DFT results

Formula	Space group	Case	Functional	Remark	Result
diamond cubic Si	Fd-3m	interstitial Sc, net spin 0 μB at charge +3 and 1 μB at charge +2	r2SCAN + one-dimensional multiphonon theory with HSE06 coupling	one charge would lose its carrier to a band; from an extrapolated curve; other routes probably dominate; such values missed their lab check badly, and real capture can be far faster	direct multiphonon hole capture cross-section at 300 K, charge state +2 9.6e-23 cm²
wurtzite GaN	P6_3mc, #186	Pt incorporated on the Ga sublattice, spin magnetic moments of 2 and 3 μB in charge states +1 and 0, respectively	HSE06 + one-dimensional multiphonon theory	from an extrapolated curve; such values missed their lab check badly, and real capture can be far faster	direct multiphonon hole capture cross-section at 300 K, charge state 0 1e-17 cm²; direct multiphonon hole capture cross-section at 150 K, charge state 0 8.2e-18 cm²; direct multiphonon hole capture cross-section at 450 K, charge state 0 1.4e-17 cm²; direct multiphonon rate coefficient for hole capture at T = 300 K into the defect with initial charge q = 0 1e-10 cm³/s; Ea of the hole-capture cross-section σp(T) around 300 K (initial charge state q = 0) 0.02 eV
m-HfO2	-	Se incorporated on the O sublattice, at the O site with 4 Hf neighbors (average distance 2.20 Å), spin moment 0 μB in the +4 charge state and 1 μB in the +3 charge state, with the +3 charge state in a metastable structure	r2SCAN + one-dimensional multiphonon theory with HSE06 coupling	it has rearranged away from the named sites; one charge is never the lowest (negative U); the host also self-traps holes; the repulsion is overstated; depends on where the coupling is taken; such values missed their lab check badly, and real capture can be far faster	direct multiphonon hole capture cross-section at 300 K, charge state +3 2.2e-22 cm²
4H-SiC	P63mc	interstitial Ti, net spin 3 μB at charge +1 and 2 μB at charge 0	r2SCAN + one-dimensional multiphonon theory with HSE06 coupling	the spin is unsure; from an extrapolated curve; such values missed their lab check badly, and real capture can be far faster	direct non-radiative multiphonon capture cross-section for electrons at 300 K, defect initially in charge state +1 1.2e-14 cm²
InGaZnO4	P2/m	Zn on Ga's site next to interstitial H, with its cations ordered, net spin 1 μB at charge +1 and 0 μB at charge 0	DD-r2SCAN + one-dimensional multiphonon theory with HSE06 coupling	from an extrapolated curve; near or past the s-wave limit, so it only shows fast capture; such values missed their lab check badly, and real capture can be far faster	direct multiphonon hole capture cross-section at 300 K, charge state 0 7.8e-14 cm²
baddeleyite (ZrO2)	-	Re incorporated on the Zr sublattice, spin magnetic moments of 0 and 1 μB in charge states +3 and +2, respectively	r2SCAN + one-dimensional multiphonon theory with HSE06 coupling	the host also self-traps holes; the repulsion is overstated; such values missed their lab check badly, and real capture can be far faster	direct multiphonon hole capture cross-section at 300 K, charge state +2 3.2e-22 cm²
beta-Si3N4	P63/m	vacancy of N, on the N site with 3 Si neighbours at a mean 1.74 Å, net spin 1 μB at charge 0 and 0 μB at charge -1, in a metastable form at charge 0	HISS + one-dimensional multiphonon theory with HSE06 coupling	other routes probably dominate; such values missed their lab check badly, and real capture can be far faster	direct multiphonon hole capture cross-section at 300 K, charge state -1 3.9e-23 cm²
monoclinic Ga2O3	-	Hg incorporated on the Ga sublattice, 6-coordinate Ga site, mean Ga–O bond length 2.00 Å, spin-only moments 2 μB (charge +1) and 1 μB (charge 0)	r2SCAN + one-dimensional multiphonon theory with HSE06 coupling	from an extrapolated curve; other routes probably dominate; such values missed their lab check badly, and real capture can be far faster	direct non-radiative multiphonon capture cross-section for electrons at 300 K, defect initially in charge state +1 9.4e-23 cm²